crystal & symmetry & functional & atomic volume [A^3/atom] \\
\hline
Cs$_{2}$RaAm$_{2}$O$_{7}$ & I4/mmm, no. 139 & DFT-r2SCAN & 18.8 \\
V4W3Ru2 & P-3m1 & DFT-r2SCAN & 14.1 \\
CsNiNbO$_{2}$F$_{4}$ & C2, no. 5 & r2SCAN+U & 16.1 \\
TlSrI3 & Cmcm & r2SCAN+rVV10 & 42.1 \\
RbNaPuBr$_{6}$ & P-31c, no. 163 & r2SCAN+rVV10 & 37.3 \\
Cu2Cr2O7 & C2/c & r2SCAN+U & 12.6 \\
Ca$_{2}$TaPt$_{4}$Ga$_{3}$ & P-4m2, no. 115 & DFT-r2SCAN & 18.9 \\
La2RhIrAs2O2 & P-4m2 & DFT-r2SCAN & 18.2 \\